LDA gives a neutral S vacancy (V_S) (site 2 of 2) in rhombohedral TaS₂H [R3m] (28-atom cell) a calculated largest energy gap near the Fermi level of 0.665 eV and a calculated highest occupied to lowest unoccupied eigenvalue gap of 0.665 eV.
GGA-PBEsol gives O on the F site (O_F) (next to 1 Ga) in weberite-type MgAg₂GaF₇ (1 in 28) a ΔE_sub of 2.14 eV.
HISS gives Hg on the Ga site (Hg_Ga) (next to 3 Pd, 2 Pt and 6 Ti) in hexagonal Ti₂PtPdGa₂ [P6̄m2] (6.25% Hg) a N(E) within ~0.4 eV of E_F of 0.425 states/eV per atom.
r²SCAN predicts that a (110)-oriented surface of tetragonal RhCu₈ [I4/mmm] (21.5 Å film) has a surface energy per unit area of 1.77 J/m2.
HSE06 predicts that Zn on the Fe site (Zn_Fe) in tetragonal Fe₂PtNi [I4/mmm] (1 in 16) (remark: doubtful: the cells may be in different spin or electronic states, so their differences needn't come from the stated change) has a N(E) within ~0.4 eV of E_F of 0.266 states/eV per atom, a near-E_F spin polarization of -32.14 % and a maximum local spin moment of 3.428 Bohr magnetons.
r²SCAN predicts that Ti4VC2N3 [R3m] has a N(E) within ~0.4 eV of E_F of 0.394 states/eV per atom.
optPBE-vdW gives Cl on the O site (Cl_O) (3-fold site) in rhombohedral MgNi₄O₈ [R3̄m] (1 in 16) (remark: not the ground state) a M_tot per cell of 5 Bohr magnetons and a maximum local spin moment of 1.536 Bohr magnetons.
HSE06 predicts that a (112̄0)-oriented surface of trigonal ScIn₂N₃ [P3m1] (3.5 Å film) has an IP of 5.03 eV.
HSE06 predicts that a neutral interstitial Cu atom (Cuᵢ) in tetragonal Ga₃Al₃P₄As₂ [P4̄m2] (24-atom cell, from the pure elements) (remark: doubtful: it includes the strain energy of another functional's geometry) has an E_f of 2.09 eV.
GGA-PBEsol predicts that a (0001)-oriented surface of rhombohedral Fe₄Co₃ [R3̄m] (11.3 Å film) has a net magnetic moment μ of 2.30 μB per atom.
r2SCAN+rVV10 gives Ti on the In site (Ti_In) (site 8 of 8) in monoclinic ordered InAs₀.₆₂₅Sb₀.₃₇₅ [Pm] (1 in 16) a M_tot per cell of 0.926 Bohr magnetons and a maximum local spin moment of 0.814 Bohr magnetons.
MS-PBEl gives a neutral Au vacancy (V_Au) (6-fold site) in tetragonal Au₅AgGa₂ [I4/mcm] (32-atom cell) a N(E) within ~0.4 eV of E_F of 0.271 states/eV per atom.
SG4 predicts that Pb on the Ir site (Pb_Ir) in tetragonal VIr (1 in 16) has a N(E) within ~0.4 eV of E_F of 0.949 states/eV per atom.
HSE06 predicts that a neutral Sn vacancy (V_Sn) in tetragonal Zr₆Sn₂O [P4/mnc] (36-atom cell) has a N(E) within ~0.4 eV of E_F of 0.585 states/eV per atom.
OFR2 gives FeB-type MnB [Pnma] a N(E) within ~0.4 eV of E_F of 0.462 states/eV per atom, a near-E_F spin polarization of 27.30 % and a maximum local spin moment of 1.995 Bohr magnetons.
r2SCAN+rVV10 gives F substituting for O (next to 4 Sn) in a sheet of Sn3CuO4 (1 in 16) (remark: doubtful: it includes the strain energy of another functional's geometry) a ΔE_sub of -1.04 eV.
r²SCAN gives a thin film exposing the (010) face of Ni₅Si (about 11 Å thick, with Co for the outermost Ni) a net magnetic moment μ of 0.60 μB per atom.
SevenNet-0 (machine-learned potential) predicts that rhombohedral NaTbS₂ [R3̄m] has a volume per atom of 23.3 A^3/atom.
GGA-PBEsol gives tetragonal CoCu₈ [I4/mmm] a volume per atom of 11.2 A^3/atom.
r2SCAN+SOC predicts that rhombohedral AgAl [R3̄m] has a N(E) within ~0.4 eV of E_F of 0.256 states/eV per atom.
HSE06 predicts that orthorhombic La₆Ni₄N₆Sb₃P [Amm2] has an enthalpy of formation of -0.97 eV atom⁻¹.
LDA gives Sb on the Ge site (Sb_Ge) (next to 2 Ge and 2 Sn) in tetragonal ordered Sn₀.₅Ge₀.₅ [P4̄m2] (1 in 16) a N(E) within ~0.4 eV of E_F of 0.143 states/eV per atom.
GGA-PBEsol predicts that rhombohedral La₂YLuO₆ [R3] has a bulk modulus K of 127 GPa.
r2SCAN+D3(BJ) predicts that orthorhombic DySBr [Pmmn] has a volume per atom of 29.1 A^3/atom.
r²SCAN gives Pb substituting for Al in BaAl2O4 [P6322] (8.33% Pb) a M_tot per cell of 1 Bohr magnetons and a maximum local spin moment of 0.196 Bohr magnetons.
r²SCAN gives Te on the Mo site (Te_Mo) in tetragonal VMoO₅ [P4/n] (1 in 4) a N(E) within ~0.4 eV of E_F of 0.135 states/eV per atom, a near-E_F spin polarization of 83.57 %, a M_tot per cell of 1.998 Bohr magnetons and a maximum local spin moment of 0.502 Bohr magnetons.
BEEF-vdW predicts that rhombohedral Ti₂MnCo₆As₆ [R3̄] (remark: doubtful: it includes the strain energy of another functional's geometry) has an enthalpy of formation of -0.26 eV atom⁻¹.
GGA-PBEsol gives a neutral F vacancy (V_F) in orthorhombic TaO₂F [Imma] (32-atom cell, from the pure elements) an E_f of 5.66 eV.
r²SCAN gives the (110) surface of TiNb2Mo3 [P4/mmm] (4.5 Å film) an E_vac − E_F of 4.50 eV.
r²SCAN predicts that substitutional Sn (Sn_Fe) in hcp Fe (1 in 36) (remark: doubtful: the cells may be in different spin or electronic states, so their differences needn't come from the stated change) has a ΔE_sub of -16.82 eV.
HSE06 predicts that the (110) surface of Nb2Au3 [I4/mmm] (4.1 Å film) has an E_vac − E_F of 4.33 eV.
r2SCAN+SOC gives a neutral interstitial N atom (Nᵢ) in tetragonal Ta₈Mo [I4/mmm] (27-atom cell, from the pure elements) (remark: doubtful: it includes the strain energy of another functional's geometry) an E_f of -2.89 eV.